First-principles data

| Formula | Symmetry | System | Functional | Remark | Result |
|---|---|---|---|---|---|
| AgGaTe2 | R3m | S_{Te} center (next to 1 Ag and 3 Ga), substituted fraction x = 1/14 | HISS | - | density of states within about 0.4 eV of the Fermi level 0.116 states/eV per atom |
| NbW5Mo2 | I4/mmm | - | HSE06 | - | density of states within about 0.4 eV of the Fermi level 0.342 states/eV per atom |
| Sc9Al3O2 | P-3m1 | - | LDA | - | density of states within about 0.4 eV of the Fermi level 0.858 states/eV per atom |
| YScRhPt | P4mm | - | BEEF-vdW | - | density of states within about 0.4 eV of the Fermi level 0.584 states/eV per atom |
| Sr2RuGa6 | P-3 | - | LDA | - | density of states within about 0.4 eV of the Fermi level 0.460 states/eV per atom |
| IrSn | P-3m1 | Sr substituting for Ir, 1 in 18 | PBEsol | - | density of states within about 0.4 eV of the Fermi level 0.434 states/eV per atom |
| Ni2In3 | P-3m1 | Ta_{In} center (6-fold site), substituted fraction x = 1/18 | SCAN+rVV10 | - | density of states within about 0.4 eV of the Fermi level 0.359 states/eV per atom |
| AuAgSn4 | C2/m | - | LDA | - | density of states within about 0.4 eV of the Fermi level 0.441 states/eV per atom |
| MnCoNiSe3 | P21/m | - | rVV10 | doubtful | density of states within about 0.4 eV of the Fermi level 0.718 states/eV per atom; spin polarisation near the Fermi level 19.87 %; shear modulus (Hill average) 19.35 GPa; Young's modulus (Hill average) 49.57 GPa; largest spin moment on one atom 2.763 μB; Poisson's ratio (Hill average) 0.281 |
| NbCo2 | Fd-3m | Cr_{Nb} center, substituted fraction x = 1/8 | HSE06 | - | density of states within about 0.4 eV of the Fermi level 0.454 states/eV per atom; spin polarisation near the Fermi level -0.57 %; largest spin moment on one atom 3.721 μB |
| Ta4Cu3 | P6/mmm | - | LDA | - | density of states within about 0.4 eV of the Fermi level 0.784 states/eV per atom |
| Si3C | P-1 | Mg_{Si} center (site 5 of 6), substituted fraction x = 1/24 | HSE06 | - | density of states within about 0.4 eV of the Fermi level 0.096 states/eV per atom |
| Ag3Cu4 | I4/mmm | Ni_{Ag} center (12-fold site), substituted fraction x = 1/15 | mBEEF | - | density of states within about 0.4 eV of the Fermi level 0.308 states/eV per atom |
| SrMgInAl2 | Imm2 | Ba_{Sr} center, substituted fraction x = 1/9 | SG4 | - | density of states within about 0.4 eV of the Fermi level 0.319 states/eV per atom |
| Au5Ag2Cu | C2/m | - | BEEF-vdW | - | density of states within about 0.4 eV of the Fermi level 0.283 states/eV per atom |
| Ru2InPb3 | Fmmm | - | optB86b-vdW | - | density of states within about 0.4 eV of the Fermi level 0.851 states/eV per atom |
| Zr2VTe6 | - | neutral Va_{Te} center (next to 3 Zr) in a sheet, 27-site supercell | LDA | - | density of states within about 0.4 eV of the Fermi level 0.610 states/eV per atom; spin polarisation near the Fermi level 18.01 %; largest spin moment on one atom 1.328 μB |
| ZrPd6Sb | P4/mmm | - | SCAN+rVV10 | - | density of states within about 0.4 eV of the Fermi level 0.418 states/eV per atom |
| TiMoGe4 | C2/m | neutral v_{Ge} center (next to 5 Ge, 3 Mo and 2 Ti), 36-site supercell | HSE06 | - | density of states within about 0.4 eV of the Fermi level 0.352 states/eV per atom |
| NiAuSnSb | P3m1 | As substituting for Sn, 1 in 9 | PBEsol | - | density of states within about 0.4 eV of the Fermi level 0.449 states/eV per atom |
| Ta4W3Mo4 | C2/m | - | PBEsol | - | density of states within about 0.4 eV of the Fermi level 0.532 states/eV per atom |
| Hf2AsP | P63/mmc | - | PBEsol | - | density of states within about 0.4 eV of the Fermi level 0.237 states/eV per atom |
| Ta2NiAl3 | R-3m | - | TASK | - | density of states within about 0.4 eV of the Fermi level 0.485 states/eV per atom |
| WVS4 | P-6m2 | Ta_{V} center, substituted fraction x = 1/4 | rev-vdW-DF2 | - | density of states within about 0.4 eV of the Fermi level 0.320 states/eV per atom; spin polarisation near the Fermi level -13.80 %; net spin moment of the cell 2.588 μB; largest spin moment on one atom 0.683 μB |
| MgZr9In2 | P4/mmm | neutral N_{i} center, 24-site supercell | PBEsol | - | density of states within about 0.4 eV of the Fermi level 0.919 states/eV per atom |
| ZrNiCuAl | P-3m1 | Ga_{Al} center (next to 6 Ni), substituted fraction x = 1/8 | PBEsol | - | density of states within about 0.4 eV of the Fermi level 0.546 states/eV per atom |
| Mn4C | Pm-3m | Si substituting for C, 1 in 7 | PBEsol | doubtful | density of states within about 0.4 eV of the Fermi level 0.883 states/eV per atom; spin polarisation near the Fermi level -35.93 %; net spin moment of the cell 0.424 μB; largest spin moment on one atom 3.347 μB |
| RuIrCuAl | P4mm | Ag_{Cu} center, substituted fraction x = 1/8 | HSE03 | - | density of states within about 0.4 eV of the Fermi level 0.552 states/eV per atom |
| SnTe2 | P-3m1 | - | PBEsol | - | density of states within about 0.4 eV of the Fermi level 0.574 states/eV per atom |
| Sn5Ge7 | Cm | Tl_{Sn} center (site 2 of 5), substituted fraction x = 1/10 | r²SCAN | - | density of states within about 0.4 eV of the Fermi level 0.146 states/eV per atom |
| Sb4AsTe7 | P-3m1 | - | r²SCAN+D3(BJ) | - | density of states within about 0.4 eV of the Fermi level 0.365 states/eV per atom |
| Nb2MoAl9 | C2/m | Zn substituting for Al (site 5 of 5), 1 in 27 | HSE06 | - | density of states within about 0.4 eV of the Fermi level 0.100 states/eV per atom; spin polarisation near the Fermi level 26.18 %; net spin moment of the cell 1.231 μB; largest spin moment on one atom 0.604 μB |